Q: What does r2SCAN on HSE06 geometries give for a complex of Hf at the In position and a Ga vacancy (Hf_In–V_Ga) in IGZO in P2/m (Ga and Zn ordered in rows, charge -1, spin 1/2, on the In site with 6 O at a mean 2.19 Å, about C1 symmetry, nucleus: Ga with 5 O at 1.80 to 2.17 Å, 2.17 Å from the atom with the most spin)?
A: The ⁶⁹Ga quadrupole coupling constant is -18.7 MHz and the net spin within the atom's Voronoi cell is -0.007 electrons.

Task: estimate the HSE06 result for N at the O position (N_O) in β-gallia in C2/m (charge 0, spin 1/2, on the O site with 3 Ga at a mean 1.87 Å, about Cs symmetry, nucleus: Ga with 6 O at 1.94 to 2.09 Å, 3.47 Å from the atom with the most spin).
Answer: ⁶⁹Ga quadrupole coupling constant 10.3 MHz, EFG asymmetry (Vxx − Vyy)/Vzz 0.42 and net spin within the atom's Voronoi cell -0.001 electrons

Q: What does HSE06 give for Fe on Ga's site next to interstitial H in wurtzite GaN in P63mc (charge +1, spin 5/2, about C3v symmetry, nucleus: Ga with 4 N at 1.94 to 1.95 Å, 3.32 Å from the atom with the most spin, mean of 6 alike)?
A: The ⁶⁹Ga quadrupole coupling constant is 4.39 MHz, the EFG asymmetry (Vxx − Vyy)/Vzz is 0.78, the net spin within the atom's Voronoi cell is 0.011 electrons, the atomic s spin population ρs (PAW sphere) is 0.002 electrons, the PAW-sphere p spin population of the atom is 0.006 electrons and the d-orbital spin population in the atom's PAW sphere is 0.004 electrons.